DFT results

an O vacancy with added N near the interface of amorphous Al2O3 on bixbyite In2O3(001), 1.9 Å into the amorphous Al2O3 from interface 1
functional: TASK
remark: one site in one model; the glass itself may hold the carrier; the same calculation in HSE06 missed its lab check
(+3/+2) charge-transition level measured from the valence-band top of bixbyite In₂O₃: 0.57 eV
(0/-1) charge-transition level measured from the valence-band top of bixbyite In₂O₃: 2.29 eV